First-principles data

PBEsol (partly with r2SCAN force constants) + T-matrix and Boltzmann transport run on 4H-SiC, vanadium substitutional on silicon, 4H structure, k site of the Si sublattice, defect charge +1, 1e20 defects per cm³, phonon-carrier scattering excluded (remark: the same calculation in r2SCAN missed its lab check on dopants that give free carriers; the defect's scattering is probably a little low; from a small supercell, whose images affect the defect strongly) finished: mode-averaged phonon-defect scattering rate at 2 THz with only the interatomic force constants (IFCs) perturbed = 0.18 ns⁻¹, mode-averaged phonon-defect scattering rate at 3 THz with only the interatomic force constants (IFCs) perturbed = 0.88 ns⁻¹, mode-averaged phonon-defect scattering rate at 4 THz with only the interatomic force constants (IFCs) perturbed = 2.7 ns⁻¹, mode-averaged phonon-defect scattering rate at 6 THz with only the interatomic force constants (IFCs) perturbed = 14 ns⁻¹, mode-averaged phonon-defect scattering rate at 8 THz with only the interatomic force constants (IFCs) perturbed = 57 ns⁻¹, mode-averaged phonon-defect scattering rate at 12 THz with only the interatomic force constants (IFCs) perturbed = 36 ns⁻¹
r2SCAN + T-matrix and Boltzmann transport run on beta-Si3N4, Y_Si, 1E20 defects/cc, defect charge -1, free-carrier scattering off (remark: this method missed its lab check on dopants that give free carriers; the defect's scattering is probably a little low; this method makes the pure crystal's conductivity far too high) finished: mode-averaged phonon-defect scattering rate at 2 THz with only the interatomic force constants (IFCs) perturbed = 4.1 ns⁻¹, mode-averaged phonon-defect scattering rate at 3 THz with only the interatomic force constants (IFCs) perturbed = 59 ns⁻¹, mode-averaged phonon-defect scattering rate at 4 THz with only the interatomic force constants (IFCs) perturbed = 220 ns⁻¹, mode-averaged phonon-defect scattering rate at 6 THz with only the interatomic force constants (IFCs) perturbed = 260 ns⁻¹, mode-averaged phonon-defect scattering rate at 8 THz with only the interatomic force constants (IFCs) perturbed = 190 ns⁻¹, mode-averaged phonon-defect scattering rate at 12 THz with only the interatomic force constants (IFCs) perturbed = 140 ns⁻¹
r2SCAN + T-matrix and Boltzmann transport run on α-Al2O3, C_O, charge state +4, off-site C (interstitial–vacancy-like), free-carrier scattering neglected, defect concentration 1×10²⁰ cm⁻³ (remark: this method missed its lab check on dopants that give free carriers; the defect's scattering is probably a little low) finished: mode-averaged phonon-defect scattering rate at 2 THz with only the interatomic force constants (IFCs) perturbed = 3.1 ns⁻¹, mode-averaged phonon-defect scattering rate at 3 THz with only the interatomic force constants (IFCs) perturbed = 20 ns⁻¹, mode-averaged phonon-defect scattering rate at 4 THz with only the interatomic force constants (IFCs) perturbed = 110 ns⁻¹, mode-averaged phonon-defect scattering rate at 6 THz with only the interatomic force constants (IFCs) perturbed = 350 ns⁻¹, mode-averaged phonon-defect scattering rate at 8 THz with only the interatomic force constants (IFCs) perturbed = 320 ns⁻¹, mode-averaged phonon-defect scattering rate at 12 THz with only the interatomic force constants (IFCs) perturbed = 300 ns⁻¹
PBEsol (partly with r2SCAN force constants) + T-matrix and Boltzmann transport run on cubic BN, Al_B, with 1 × 10²⁰ cm⁻³ of charge-neutral defects (remark: the same calculation in r2SCAN missed its lab check) finished: mode-averaged phonon-defect scattering rate at 3 THz with only the interatomic force constants (IFCs) perturbed = 0.059 ns⁻¹, mode-averaged phonon-defect scattering rate at 4 THz with only the interatomic force constants (IFCs) perturbed = 0.20 ns⁻¹, mode-averaged phonon-defect scattering rate at 6 THz with only the interatomic force constants (IFCs) perturbed = 1.2 ns⁻¹, mode-averaged phonon-defect scattering rate at 8 THz with only the interatomic force constants (IFCs) perturbed = 4.9 ns⁻¹, mode-averaged phonon-defect scattering rate at 12 THz with only the interatomic force constants (IFCs) perturbed = 65 ns⁻¹, mode-averaged phonon-defect scattering rate at 16 THz with only the interatomic force constants (IFCs) perturbed = 95 ns⁻¹